r²SCAN+U gives VCl3 (C2/c) a magnetic moment per atom of 0.00 Bohr magnetons per atom.